DFT results

## Ag epilayer grown at 0.1 monolayers/s on a +2%-strained Ag(100) substrate held at 250 K
VASP (PBE) results
migration barrier over a descending step: 0.600 eV
log10 island density (cm^-2): 12.78
exposed seed area fraction after 1 ML of deposition: 30.4 %
atoms exchanged into the seed: 0.0 %

## Cu grown on −2%-strained Pd(100) at 485 K and a deposition rate of 10 ML/s
PBE results
migration barrier over a descending step: 0.487 eV